* H-decorated S_C near the interface of SiO2 on 4H-SiC(11-20), interface 1, 2.2 Å inside the 4H-SiC: HSE06 (remark: one site in one model; this method missed its lab check) E(+1/-1) − EV in terms of the 4H-SiC valence band edge 2.89 eV